## CuBrCl (Imm2)
rev-vdW-DF2 results
mean density of states in a window of roughly ±0.4 eV centred on E_F: 0.604 states/eV per atom
spin polarization ratio near the Fermi energy: -1.99 %
largest local magnetic moment (spin contribution): 0.267 Bohr magnetons

## SnSi3Se8 (Pmmm)
PBEsol results
mean density of states in a window of roughly ±0.4 eV centred on E_F: 0.328 states/eV per atom

## Ni2TeCS2 (P2_1), under biaxial strain of +1% in the (001) plane
LDA results
mean density of states in a window of roughly ±0.4 eV centred on E_F: 0.562 states/eV per atom

## Au2Bi2SnSb (Pmm2)
WC results
mean density of states in a window of roughly ±0.4 eV centred on E_F: 0.349 states/eV per atom